Computed values

DFT (PBE) predicts that delafossite CuRhO2 (space group R-3m) has an electron effective mass of 0.55 m_e.

DFT (PBE) gives tetragonal ordered Sc0.5In0.5N (space group P-4m2, tetragonal) an electron effective mass of 0.26 m_e.

PW91 gives zinc-blende gallium phosphide (space group F-43m, cubic) (at 0.5 GPa) (remark: doubtful) an electron effective mass of 0.31 m_e. Experiment gives GaP (F-43m) an electron mass of 0.25 m_e (n-type, cyclotron mass, B along [100], pulsed-field cyclotron resonance).

RPBE predicts that trigonal ordered Ga0.5Al0.5N (space group P3m1, trigonal) (+2.4% biaxial strain in the (0001) plane) has an electron effective mass of 0.20 m_e.

DFT-LDA gives InAl2SbAs2 (space group I-4m2) an electron effective mass of 0.07 m_e.

DFT (PBEsol) gives LiMgAs (space group F-43m) an electron effective mass of 0.30 m_e.

MS2 gives ceria (CeO2) (+1.5% biaxial strain in the (001) plane) (remark: doubtful) an electron effective mass of 3.31 m_e.

DFT (PBEsol) gives zinc-blende BP (space group F-43m) (+2.4% biaxial strain in the (001) plane, other dimensions held) an electron effective mass of 0.32 m_e. In experiments on unstrained BP (zincblende, F-43m), the electron mass is 0.67 m_e (300 K).

DFT (PBE) gives InAlN2 (space group R3m) an electron effective mass of 0.12 m_e.

DFT-LDA predicts that rhombohedral ordered AlSe0.5S0.5 (space group R3m, rhombohedral) has an electron effective mass of 0.42 m_e.

DFT (PBE) gives rock-salt calcium selenide (space group Fm-3m, cubic) an electron effective mass of 0.40 m_e.

DFT (PBE) predicts that BeZnSe2 (space group R3m) (+1.5% biaxial strain in the (0001) plane) has an electron effective mass of 0.16 m_e.

rSCAN predicts that trigonal In2AlN3 (space group P3m1, trigonal) has an electron effective mass of 0.10 m_e.

DFT (PBEsol) gives trigonal InGaAlP3 (space group P3m1, trigonal) (+2.4% uniaxial strain along [0001], other dimensions held) an electron effective mass of 0.11 m_e.

GFN1-xTB (tight binding) predicts that zinc-blende boron arsenide has an electron effective mass of 0.35 m_e.

DFT-LDA predicts that cubic Li8Te3O (space group Pm-3m, cubic) has an electron effective mass of 0.39 m_e.

DFT-LDA gives zinc-blende ZnSe an electron effective mass of 0.09 m_e. In experiments on it, the electron mass is 0.16 m_e (cubic).

DFT-LDA gives cubic TiNiSi (space group F-43m, cubic) an electron effective mass of 0.86 m_e.

DFT-LDA predicts that MgZn2Se3 (space group I-4m2) has an electron effective mass of 0.12 m_e.

WC predicts that trigonal ordered Ge0.25Si0.75 (space group P3m1, trigonal) (-0.8% biaxial strain in the (0001) plane) (remark: doubtful) has an electron effective mass of 0.23 m_e.

DFT-LDA gives zinc-blende CdS (space group F-43m) (at 2 GPa) an electron effective mass of 0.10 m_e. When CdS (P63mc) at ambient pressure is measured, the electron mass is 0.2 m_e (0 K).

DFT-LDA gives fluorite calcium fluoride (-2% biaxial strain in the (001) plane) an electron effective mass of 0.55 m_e.

DFT (PBEsol) gives rock-salt calcium oxide (at 12 GPa) an electron effective mass of 0.52 m_e. As measured, CaO (phase not stated) at ambient pressure has an electron mass of 0.68 m_e (700 to 800 K, polaron, Hall mobility).

GLLB-SC gives cubic boron nitride (BN) (space group F-43m, cubic) (+2% biaxial strain in the (111) plane) an electron effective mass of 0.40 m_e.